Calculated properties

## ordered Hg0.4Cd0.4Zn0.2Te in I-4m2, (001) facet
r2SCAN+rVV10 results
remark: may be polar
surface energy γ: 1.06 J/m2